First-principles data

1. CHCHCCO(a) → CHCHC(a) + CO(a) on the ruthenium (10-15) surface: rev-vdW-DF2 (remark: not checked against measurements) reaction energy E_rxn, non-interacting separate adsorbates -1.02 eV
2. bare Mo(110) slab, trimethylindium adsorbed on a full inhibitor layer of (dimethylamino)trimethylsilane (bound by SiMe3(NMe2) → SiC5H14N* + ½ H2; 2.0 per nm²), 1.54 nm² slab cell, gas phase at 10 Pa: transition-state theory on optB88-vdW//r2SCAN+rVV10 (remark: not checked against measurements; with estimated vibrations) log10 of the equilibrium fractional coverage by the intact molecule at 250 °C, ignoring reactions -8.0